First-principles data

RhPt3 (space group P4/mmm); r2SCAN; average volume per atom: 15 A^3/atom
intermetallic CoPd3Ni8 (space group C2/m); PBEsol; density of states N(E) averaged over approximately E_F ± 0.4 eV: 1.441 states/eV per atom; degree of spin polarisation around E_F: -64.94 %; VRH shear modulus G: 94.54 GPa; E_Hill: 248.1 GPa; max. Γ phonon freq. (computed cell): 299.5 cm⁻¹; maximum site-projected spin moment: 1.909 μ_B
Be2SnGeAs4 (space group I-4), +1% biaxial strain in the (001) plane; mBEEF; average volume per atom: 21 A^3/atom
La3AlO (space group Pm-3m), +3.38% shear strain between [110] and [001]; sX-LDA; calculated energy gap: 0.0 eV
Ta3NbSb4O4 (space group P1); LDA; density of states N(E) averaged over approximately E_F ± 0.4 eV: 0.420 states/eV per atom
Bi2TlO4F (space group C2/m), on the lattice of Bi2InO4F; PBEsol; static relative permittivity: 34
Ca2Mn4N2AsP (space group Amm2); PBEsol (remark: not the ground state); mass density: 5.612 g/cm³; average nearest-neighbor distance ⟨d_NN⟩: 2.030 Å; a-axis length: 6.871 Å; cell length b: 3.604 Å; unit cell dimension c: 10.37 Å; mean nearest-neighbour (NN) distance of phosphorus for a coordination number of 6: 2.301 Å
intermetallic CaAuCd3 (space group I4mm); r2SCAN; mass density: 7.968 g/cm³; average nearest-neighbor distance ⟨d_NN⟩: 2.866 Å; a-axis length: 4.221 Å; unit cell dimension c: 13.43 Å; Cd-site bond distance averaged over the first neighbor shell: 2.936 Å
intermetallic HfAgCu (space group P4/nmm); PBEsol; heat of formation: -0.1 eV per atom
LaIr2Al3 (space group P6/mmm); LAK; calculated energy gap: 0.0 eV
copper silicide Cu2Si (space group Fm-3m); PBEsol (remark: without LO-TO splitting); maximum zone-center phonon frequency (no LO-TO splitting): 338 cm⁻¹
Mg5S3Se2 (space group Cm), +2.4% biaxial strain in (001), no Poisson relaxation; PBEsol; static relative permittivity: 7